Simulation summary

r²SCAN gives AlRu in Pm-3m (sheared along [100] on (001), cell otherwise free to relax) (remark: past the first instability in r2SCAN) a lowest phonon frequency (over a small supercell's wavevectors without the translations, negative if imaginary, at 17.5% shear strain) of -1.40 THz, a lowest phonon frequency (over a small supercell's wavevectors without the translations, negative if imaginary, at 21% shear strain) of -2.95 THz and a lowest phonon frequency (over a small supercell's wavevectors without the translations, negative if imaginary, at 24.5% shear strain) of -3.58 THz. B2GP-PLYP-D3(BJ)//ωB97X-D3(BJ) predicts that dissociative electron capture by La(SH)2 in the gas phase giving La(SH) + SH⁻ (remark: not checked against measurements) has a thermochemical threshold energy at 0 K of 1.67 eV. rev-vdW-DF2//r2SCAN+rVV10 predicts that HexSH adsorbed on Si(100)-(2×1), with one OH and one H on each dimer, and every OH on the same side of the row (molecularly adsorbed at 0.85 per nm²) (remark: not checked against measurements) has an adsorption energy (negative if bound) of -0.75 eV. r2SCAN+rVV10 predicts that tetragonal (P42/nmc) Hf0.5Zr0.5O2 with La on 12.5% of the cation sites and compensating vacancies on 3.12% of the O sites (clamped to the polar phase's (001) plane at +2% biaxial strain, in its own lowest orientation, one quasi-random Hf14Zr14La4O62 cell) (remark: the tetragonal cell is distorted, and is tetragonal only on average) has an effective coordination number of La of 7.5, a mean bond length of La of 2.471 Å, an effective coordination number of Hf of 6.4, a mean bond length of Hf of 2.141 Å, an effective coordination number of Zr of 6.3 and a mean bond length of Zr of 2.151 Å.